| Formula | System | Method | Remark | Result |
|---|---|---|---|---|
| reduced-density amorphous InGaZnO₄ (ρ = 5.53 g cm⁻³) | Ga atom (bonded to 4 O; 2.87 Å from the defect) at interstitial H (charge +1; as a hydroxyl; nearest metals In at 2.5 Å, Zn at 2.6 Å, In at 2.6 Å, Zn at 2.7 Å and Ga at 2.9 Å) | LAK on r2SCAN geometries | such values missed their lab check; a learned potential made the glass; includes a lasting rearrangement of the glass | ⁷¹Ga NMR quadrupolar coupling parameter C_Q -25.0 MHz |
| amorphous Ga-Zn oxide (Ga:Zn = 5:1) | Ga atom (bonded to 4 O; 3.81 Å from the defect) at interstitial H (charge -1; as a hydroxyl; nearest metals Ga at 2.6 Å, Zn at 2.7 Å, Ga at 3.1 Å, Ga at 3.2 Å and Ga at 3.3 Å) | HSE06 on r2SCAN geometries | such values missed their lab check; a learned potential made the glass; metals trap two of the electrons, and in HSE06 such forms are almost never as stable as charge +1; includes a lasting rearrangement of the glass | ⁷¹Ga NMR quadrupolar coupling parameter C_Q 15.0 MHz |
| amorphous In-Ga-Zn-O (In:Ga:Zn = 1:2:1) | Ga atom (bonded to 4 O; to 5 O without the defect; 2.35 Å from the defect) at an O vacancy holding two H (charge 0; as two H on metals; the missing O was bonded to 1 Ga and 3 Zn; nearest metals Zn at 1.7 Å, Zn at 1.9 Å, Zn at 1.9 Å, Ga at 2.4 Å and In at 3.5 Å) | HSE06 on r2SCAN geometries | such values missed their lab check; a learned potential made the glass; includes a lasting rearrangement of the glass | ⁷¹Ga NMR quadrupolar coupling parameter C_Q 23.7 MHz |
| amorphous In-Ga-Zn-O (In:Ga:Zn = 1:4:1) | Ga atom (bonded to 4 O; 2.77 Å from the defect) at an O vacancy holding one H (charge -1; as H on metal; the missing O was bonded to 1 In and 2 Ga; nearest metals Ga at 1.5 Å, In at 1.6 Å, Ga at 2.3 Å, Ga at 3.3 Å and Zn at 3.6 Å) | r²SCAN | such values missed their lab check; a learned potential made the glass; metals trap two of the electrons, and in HSE06 such forms are almost never as stable as charge +1 | ⁷¹Ga NMR quadrupolar coupling parameter C_Q 16.1 MHz; EFG asymmetry parameter η 0.66 |
| amorphous form of Ga₂O₃ | Ga atom (bonded to 4 O; 3.12 Å from the defect) at an O vacancy holding one H (charge +1; as H on metal; the missing O was bonded to 3 Ga; nearest metals Ga at 1.7 Å, Ga at 2.0 Å, Ga at 2.0 Å, Ga at 2.9 Å and Ga at 3.1 Å) | LAK on r2SCAN geometries | such values missed their lab check; a learned potential made the glass | ⁷¹Ga NMR quadrupolar coupling parameter C_Q 21.9 MHz |
| amorphous In-Ga-Zn-O (In:Ga:Zn = 1:1:4) | Ga atom (bonded to 5 O; 3.67 Å from the defect) at an O vacancy holding one H (charge +1; as H on metal; the missing O was bonded to 1 In and 3 Zn; nearest metals Zn at 1.9 Å, Zn at 1.9 Å, Zn at 1.9 Å, In at 2.4 Å and Zn at 3.4 Å) | r²SCAN | such values missed their lab check; a learned potential made the glass | ⁷¹Ga NMR quadrupolar coupling parameter C_Q -12.7 MHz; EFG asymmetry parameter η 0.58 |
| amorphous In-Ga-Zn-O (In:Ga:Zn = 1:3:2) | Ga atom (bonded to 4 O; 3.94 Å from the defect) at interstitial H (charge +1; as a hydroxyl; nearest metals Ga at 2.5 Å, Ga at 2.6 Å, In at 2.9 Å, In at 3.3 Å and Zn at 3.5 Å) | r²SCAN | such values missed their lab check; a learned potential made the glass | ⁷¹Ga NMR quadrupolar coupling parameter C_Q 10.4 MHz; EFG asymmetry parameter η 0.61 |
| amorphous gallium zinc oxide with an atomic Ga:Zn ratio of 2:1 | Ga atom (bonded to 4 O at 1.81 to 1.89 Å), undefected host, quenched structure no. 1 | HSE06 on r2SCAN geometries | such values missed their lab check; a learned potential made the glass | ⁷¹Ga NMR quadrupolar coupling parameter C_Q 17.8 MHz |
| amorphous In-Ga-Zn-O (In:Ga:Zn = 3:1:2) | Ga atom (neighbours O at 1.83, 1.85 and 1.86 Å; H at 1.60 Å; nearest metal Ga at 3.10 Å; 1.6 Å from the defect) at an O vacancy holding one H (charge +1; as H on metal; the missing O was bonded to 2 In and 1 Ga; nearest metals Ga at 1.8 Å, In at 2.2 Å, In at 2.4 Å, Ga at 3.4 Å and Zn at 3.5 Å) | HSE06 on r2SCAN geometries | such values missed their lab check; a learned potential made the glass | ⁷¹Ga NMR quadrupolar coupling parameter C_Q 7.7 MHz; EFG asymmetry parameter η 0.47 |
| amorphous indium gallium oxide with an atomic In:Ga ratio of 1:5 | Ga atom (bonded to 4 O; 3.47 Å from the defect) at an O vacancy holding one H (charge +1; as H on metal; the missing O was bonded to 3 Ga; nearest metals Ga at 1.8 Å, Ga at 1.8 Å, Ga at 2.2 Å, Ga at 3.5 Å and Ga at 3.9 Å) | LAK on r2SCAN geometries | such values missed their lab check; a learned potential made the glass; the sign means little, as η is near 1 | ⁷¹Ga NMR quadrupolar coupling parameter C_Q 18.8 MHz |
| amorphous In-Ga-Zn oxide (In:Ga:Zn = 1:1:2) | Ga atom (bonded to 4 O; 2.78 Å from the defect) at interstitial H (charge -1; as a hydroxyl; nearest metals Zn at 2.4 Å, Zn at 2.4 Å, Zn at 2.5 Å, Ga at 2.8 Å and In at 3.0 Å) | r²SCAN | such values missed their lab check; a learned potential made the glass; it may ionize in a larger cell; metals trap two of the electrons, and in HSE06 such forms are almost never as stable as charge +1 | ⁷¹Ga NMR quadrupolar coupling parameter C_Q 6.5 MHz; EFG asymmetry parameter η 0.88 |
| amorphous In-Ga-Zn-O (In:Ga:Zn = 1:3:6) | Ga atom (bonded to 5 O at 1.84 to 2.34 Å), undefected host, quenched structure no. 1 | HSE06 on r2SCAN geometries | such values missed their lab check; a learned potential made the glass; the sign means little, as η is near 1 | ⁷¹Ga NMR quadrupolar coupling parameter C_Q -21.5 MHz |
| amorphous In-Ga-Zn-O (In:Ga:Zn = 2:1:2) | Ga atom (bonded to 4 O; to 5 O without the defect; 3.04 Å from the defect) at interstitial H (charge -1; as a hydroxyl; nearest metals Zn at 2.5 Å, In at 2.7 Å, Ga at 2.7 Å, Ga at 2.9 Å and Ga at 3.0 Å) | HSE06 on r2SCAN geometries | such values missed their lab check; a learned potential made the glass; it may ionize in a larger cell; metals trap two of the electrons, and in HSE06 such forms are almost never as stable as charge +1; includes a lasting rearrangement of the glass | ⁷¹Ga NMR quadrupolar coupling parameter C_Q 32.2 MHz |
| amorphous In-Ga-Zn-O (In:Ga:Zn = 2:1:1) | Ga atom (bonded to 4 O; 3.47 Å from the defect) at an O vacancy holding one H (charge +1; as H on metal; the missing O was bonded to 3 In and 1 Zn; nearest metals In at 1.9 Å, In at 2.2 Å, In at 2.3 Å, Ga at 3.5 Å and Zn at 3.5 Å) | HSE06 on r2SCAN geometries | such values missed their lab check; a learned potential made the glass; includes a lasting rearrangement of the glass; the sign means little, as η is near 1 | ⁷¹Ga NMR quadrupolar coupling parameter C_Q -6.2 MHz |
| amorphous In-Ga-Zn-O (In:Ga:Zn = 3:1:1) | Ga atom (bonded to 4 O; 3.53 Å from the defect) at an O vacancy holding one H (charge -1; as H on metal; the missing O was bonded to 3 In; nearest metals In at 1.8 Å, In at 1.9 Å, In at 2.1 Å, Ga at 3.5 Å and In at 3.7 Å) | LAK on r2SCAN geometries | such values missed their lab check; a learned potential made the glass; it may ionize in a larger cell; metals trap two of the electrons, and in HSE06 such forms are almost never as stable as charge +1 | ⁷¹Ga NMR quadrupolar coupling parameter C_Q -22.1 MHz |